r²SCAN run on In2Al2AsSb3 (space group #6), neutral aluminum-on-indium antisite (site 4 of 4), 32-atom cell finished: average outward movement of the atoms coordinating the defect site = -0.118 Å, largest atomic shift in the host crystal = 0.119 Å
PBEsol run on GeSi3 (space group #160), neutral germanium-on-silicon antisite (next to 4 Si), 64-atom cell finished: average outward movement of the atoms coordinating the defect site = 0.038 Å, largest atomic shift in the host crystal = 0.039 Å
PBEsol run on SnGe3 (space group #160), neutral missing germanium atom (next to 3 Ge and 1 Sn), 28-atom cell finished: average outward movement of the atoms coordinating the defect site = -0.507 Å, largest atomic shift in the host crystal = 2.084 Å
PBEsol run on Ta5NbN6 (space group #174), neutral missing tantalum atom (site 2 of 4), 36-atom cell finished: average outward movement of the atoms coordinating the defect site = 0.064 Å, largest atomic shift in the host crystal = 0.093 Å
PBE run on Al3GaO6 (space group #8), neutral missing aluminum atom (site 2 of 3), 30-atom cell finished: average outward movement of the atoms coordinating the defect site = 0.147 Å, largest atomic shift in the host crystal = 0.194 Å
PBEsol run on Li15Si4 (space group #220), neutral missing lithium atom (13-fold site), 38-atom cell finished: average outward movement of the atoms coordinating the defect site = -0.050 Å, largest atomic shift in the host crystal = 0.405 Å
PBEsol run on PbCdTe2 (space group #166), neutral tellurium-on-lead antisite, 28-atom cell finished: average outward movement of the atoms coordinating the defect site = -0.048 Å, largest atomic shift in the host crystal = 0.055 Å
PBEsol run on HfZrTi2O8 (space group P2), neutral Hf-on-Ti antisite (site 2 of 2), 24-atom cell finished: average outward movement of the atoms coordinating the defect site = 0.109 Å, largest atomic shift in the host crystal = 0.121 Å
rev-vdW-DF2 run on SnBiSbTe4 (space group R3m), neutral Bi vacancy, 28-atom cell finished: average outward movement of the atoms coordinating the defect site = -0.029 Å, largest atomic shift in the host crystal = 0.239 Å
r²SCAN run on Ti2CGe MAX phase, neutral missing carbon atom, 32-atom cell finished: average outward movement of the atoms coordinating the defect site = 0.059 Å, largest atomic shift in the host crystal = 0.060 Å
PBEsol run on SiGe (space group #15), neutral missing silicon atom, 32-atom cell finished: average outward movement of the atoms coordinating the defect site = -0.314 Å, largest atomic shift in the host crystal = 0.407 Å
rev-vdW-DF2 run on GeSb2Se2Te2 (space group #160), neutral missing tellurium atom (3-fold site), 28-atom cell finished: average outward movement of the atoms coordinating the defect site = 0.204 Å, largest atomic shift in the host crystal = 0.298 Å
PBEsol run on Ti3Ta3Al2C4 (space group P-3m1), neutral Ti vacancy (3-fold site), 48-atom cell finished: average outward movement of the atoms coordinating the defect site = 0.031 Å, largest atomic shift in the host crystal = 0.056 Å
PBEsol run on BAlAsSb (space group #25), neutral missing boron atom, 32-atom cell finished: average outward movement of the atoms coordinating the defect site = -0.067 Å, largest atomic shift in the host crystal = 0.349 Å
PBEsol run on MgZn3O4 (space group #221), neutral missing oxygen atom (next to 2 Mg and 4 Zn), 32-atom cell finished: average outward movement of the atoms coordinating the defect site = -0.057 Å, largest atomic shift in the host crystal = 0.132 Å
PBE run on Ti4Cr2CN (space group #164), neutral missing nitrogen atom, 32-atom cell finished: average outward movement of the atoms coordinating the defect site = 0.057 Å, largest atomic shift in the host crystal = 0.059 Å
r²SCAN run on Al4TaNb3O16 (space group #71), neutral missing aluminum atom (site 1 of 2), 24-atom cell finished: average outward movement of the atoms coordinating the defect site = 0.226 Å, largest atomic shift in the host crystal = 0.357 Å
r²SCAN run on Mg3Zn5S8 (space group #6), neutral missing magnesium atom (site 3 of 3), 32-atom cell finished: average outward movement of the atoms coordinating the defect site = 0.064 Å, largest atomic shift in the host crystal = 0.191 Å
PBEsol run on AlGaP2 (space group #115), neutral missing aluminum atom, 32-atom cell finished: average outward movement of the atoms coordinating the defect site = -0.134 Å, largest atomic shift in the host crystal = 0.135 Å
PBE run on cristobalite-type BAsO4 (space group I-4), neutral As-on-B antisite, 30-atom cell finished: average outward movement of the atoms coordinating the defect site = 0.314 Å, largest atomic shift in the host crystal = 0.795 Å
r²SCAN run on Cd3SSe2 (space group #8), neutral missing cadmium atom (site 6 of 6), 36-atom cell finished: average outward movement of the atoms coordinating the defect site = -0.088 Å, largest atomic shift in the host crystal = 0.197 Å
r²SCAN run on TiGa3 (space group Pm-3m), neutral Ti vacancy, 32-atom cell finished: average outward movement of the atoms coordinating the defect site = -0.077 Å, largest atomic shift in the host crystal = 0.077 Å
LDA run on YSc2AlN4 (space group #160), neutral missing scandium atom (site 2 of 2), 32-atom cell finished: average outward movement of the atoms coordinating the defect site = 0.132 Å, largest atomic shift in the host crystal = 0.137 Å
PBE run on CsCl-type OsZr, neutral missing osmium atom, 32-atom cell finished: average outward movement of the atoms coordinating the defect site = -0.053 Å, largest atomic shift in the host crystal = 0.053 Å